When a-SiC9 (ρ = 2.062 g/cm³) is calculated with r2SCAN+rVV10 (remark: a learned potential made the glass; this method failed its lab check; its conductivities tend to be low), the Allen–Feldman thermal conductivity κAF at T = 100 K is 0.434 W/(m K), the Allen–Feldman thermal conductivity κAF at T = 150 K is 0.733 W/(m K), the Allen–Feldman thermal conductivity κAF at T = 200 K is 1.00 W/(m K), the Allen–Feldman thermal conductivity κAF at T = 250 K is 1.23 W/(m K), the Allen–Feldman thermal conductivity κAF at T = 400 K is 1.68 W/(m K) and the Allen–Feldman thermal conductivity κAF at T = 500 K is 1.86 W/(m K).

We ran r2SCAN+rVV10 on a-Ta0.57Ga0.31Hf0.12Ox (remark: a learned potential made the glass) and found that its density is 7.200 g cm⁻³, its Young's modulus (Y) is 99.581 GPa, its mean cation coordination number is 5.419, its bond length averaged over all bonds is 1.967 angstrom and its per-atom formation energy is -2.836 eV atom⁻¹.